{"compound": "Σ75 (7-51)[11-2] symmetric tilt grain boundary in CsCl-type RhAl", "method": "GGA-PBEsol", "remark": "not checked against measurements", "work of separation [J m-2]": 2.98}
{"compound": "gas-phase EI fragmentation pathway RuClBr2 + e⁻ → RuBr2 + Cl⁺ + 2e⁻", "method": "PBE0-D3(BJ)//ωB97X-D3(BJ)", "remark": "not checked against measurements", "E_th (thermochemical, 0 K) [eV]": 15.52}
{"compound": "amorphous In2O3", "system": "In atom (bonded to 5 O; 3.64 Å from the defect) at an O vacancy (charge +2; the missing O was bonded to 3 In; nearest metals In at 2.2 Å, In at 2.4 Å, In at 2.6 Å, In at 3.2 Å and In at 3.6 Å)", "method": "r²SCAN", "remark": "such values missed their lab check, which had only other elements; a learned potential made the glass", "¹¹⁵In quadrupolar coupling constant C_Q [MHz]": -231, "quadrupolar asymmetry parameter η_Q": 0.63}
{"compound": "amorphous In-Ga-Zn oxide (In:Ga:Zn = 2:1:2)", "system": "Ga atom (neighbours O at 1.81, 1.84 and 1.84 Å; H at 1.65 Å; nearest metal Zn at 3.12 Å; 1.65 Å from the defect) at an O vacancy holding one H (charge -1; as H on metal; the missing O was bonded to 1 In, 1 Ga and 1 Zn; nearest metals Ga at 1.8 Å, Zn at 2.0 Å, In at 2.5 Å, Zn at 3.0 Å and Zn at 3.3 Å)", "method": "LAK on r2SCAN geometries", "remark": "such values missed their lab check; a learned potential made the glass; it may ionize in a larger cell; metals trap two of the electrons, and in HSE06 such forms are almost never as stable as charge +1; includes a lasting rearrangement of the glass", "C_Q(⁷¹Ga) [MHz]": 11.8, "quadrupolar asymmetry parameter η_Q": 0.18}